Task: estimate the scalar-relativistic ωB97M-V result for an isolated pair of neutral Ir and Pt atoms (lowest electronic state found, head-on collision, by centre-of-mass energy) (remark: not checked against measurements).
Answer: closest-approach distance at 1000 eV 0.779 Å and closest-approach distance at 3000 eV 0.589 Å